Simulation summary

V_O + F near the interface of a-Al$_2$O$_3$ on a-InGaZnO$_4$, 2.0 Å from interface 1 on the amorphous Al$_2$O$_3$ side by hybrid DFT (HSE06) (remark: one site in one model; not checked against measurements) -> binding energy (positive if bound) relative to a free F atom (charge +1 before and after) 6.81 eV
C dangling bond (backed by three C, a C on a Si site of the top layer) with added F near the interface of SiO2 on the polar faces of 4H-SiC (model 4), Si-face (0001) 4H-SiC under study at interface 1 with SiO$_2$, defect depth 1.1 Å in the 4H-SiC by HISS (remark: one site in one model; the site was built around H, so may be tight; a lower structure may be missing; not checked against measurements) -> binding energy (positive if bound) relative to a free F atom (charge 0 before and after) 4.44 eV, binding energy (positive if bound) relative to a free F atom (Fermi level at the VBM of 4H-SiC) 2.78 eV, binding energy (positive if bound) relative to a free F atom (Fermi level at mid-gap of 4H-SiC) 4.44 eV, binding energy (positive if bound) relative to a free F atom (Fermi level at the CBM of 4H-SiC) 4.44 eV
V_O + F near the interface of a-SiO$_2$ on a-InGaZnO$_4$, 6.4 Å from interface 1 on the amorphous InGaZnO$_4$ side by hybrid DFT (HSE06) (remark: one site in one model; not checked against measurements) -> binding energy (positive if bound) relative to a free F atom (charge +1 before and after) 5.91 eV